Computed values

[DFT-PBEsol] ZrNiP (space group Pnma, orthorhombic): density = 7.26 g/cm³, states at Fermi level = 0.48 per eV per atom